Calculated properties

crystal, case, theory, remark, result
amorphous Ga2O3, "O atom (neighbours Ga at 1.82 Å (which has 4 O), Ga at 1.88 Å (5 O), Ga at 1.97 Å (6 O)), quenched structure 2, no defects, broadening of 1 eV, energy axis shifted so the ZnO peak matches experiment", r2SCAN with a full core hole, such values missed their lab check; a learned potential made the glass, onset of the O K-edge absorption (where the cross-section reaches 0.25 Mb) 532.80 eV; centroid of the O K-edge absorption (over 528 to 548 eV) 538.83 eV; peak energy of the O K-edge absorption (1st of 2 peaks) 534.8 eV; peak energy of the O K-edge absorption (2nd of 2 peaks) 539.1 eV
amorphous In-Ga-O with In:Ga = 1:1, "O atom (neighbours Ga at 1.80 Å (which has 4 O), In at 2.14 Å (6 O), In at 2.22 Å (6 O)), quenched structure 4, no defects, broadening of 1 eV, energy axis shifted so the ZnO peak matches experiment", LAK with a full core hole on r2SCAN geometries, such values missed their lab check; a learned potential made the glass, onset of the O K-edge absorption (where the cross-section reaches 0.25 Mb) 531.86 eV; centroid of the O K-edge absorption (over 528 to 548 eV) 538.58 eV; peak energy of the O K-edge absorption (1st of 4 peaks) 533.4 eV; peak energy of the O K-edge absorption (2nd of 4 peaks) 535.8 eV; peak energy of the O K-edge absorption (3rd of 4 peaks) 539.8 eV; peak energy of the O K-edge absorption (4th of 4 peaks) 546.3 eV